Task: estimate the DFT (r2SCAN) result for AuPd₅V₂ [Pbam].
Answer: average V Bader charge 1.26 e, average Pd Bader charge -0.39 e and average Au Bader charge -0.56 e

Task: estimate the DFT (r2SCAN) result for PtGaAl [F-43m].
Answer: real part of the dielectric constant at a wavelength of 633 nm -16 and Im(ε) at 633 nm 4.7